| formula | space group | case | functional | remark | E_surf [J/m2] |
|---|---|---|---|---|---|
| In₅AgS₈ | F4̄3m | (310) surface plane | r²SCAN+rVV10 | perhaps lowered by a distortion | 0.7 |